Computed values

compound & symmetry & case & method & result \\
\hline
wurtzite AlN & P63mc & C on N's site next to Hf on Al's site, charge +1, spin 1/2, about C3v symmetry, nucleus: Al with 4 N at 1.88 to 1.95 Å, 7.05 Å from the atom with the most spin & HSE06 & ²⁷Al quadrupolar coupling constant 5.10 MHz; η 0.00; atomic spin population (Voronoi partitioning) 0.001 electrons; PAW-sphere p spin population of the atom 0.001 electrons \\
α-Al$_2$O$_3$ & - & $\mathrm{La_{Al}}$-$\mathrm{C_{Al}}$ complex, charge -2, spin 1/2, about C1 symmetry, nucleus: Al with 6 O at 1.78 to 2.05 Å, 2.8 Å from the atom with the most spin & PBEsol on HSE06 geometries & ²⁷Al quadrupolar coupling constant -4.58 MHz; atomic spin population (Voronoi partitioning) 0.012 electrons \\